Task: estimate the DFT-r2SCAN result for ZrSn (P4/mmm).
Answer: enthalpy of formation -0.4 eV atom⁻¹